## Au4Ca3SrP4 [No. 12]
r2SCAN+SOC results
energy of mixing from SrAuP and CaAuP in the P63/mmc structure: 5.031 meV/atom